| formula | space group | case | functional | remark | energy per atom referenced to the P2/m atomic arrangement [meV atom⁻¹] |
|---|---|---|---|---|---|
| Ga2SeS | R3m | R3m order with 33% unlike pairs | r2SCAN+D3(BJ) | - | 6.319 |
| triclinic InSbSe4 | P-1 | - | DFT-LDA | doubtful: it includes the strain energy of another functional's geometry | 13.75 |
| Y4SiPTeSe | Imma | C2/m order with 100% unlike pairs | r2SCAN+SOC | doubtful: it includes the strain energy of another functional's geometry | 74.57 |
| orthorhombic CdPbSe4Sn2 | Cmmm | - | optB88-vdW | doubtful: it includes the strain energy of another functional's geometry | -11.10 |
| orthorhombic MgSe4Sn2Sr | Imma | Imma ordering, 46% unlike pairs | r2SCAN meta-GGA | - | 0.243 |
| K2CaTiSe4 | P1 | - | r2SCAN0 | doubtful: it includes the strain energy of another functional's geometry | -23.10 |
| orthorhombic Ge2La4SSe | Imma | Imma ordering, 62% unlike pairs | HSE06 hybrid DFT | doubtful: it includes the strain energy of another functional's geometry | -8.451 |
| orthorhombic Pb4SSe2Te | Cmmm | - | DFT (PBEsol) | - | -16.27 |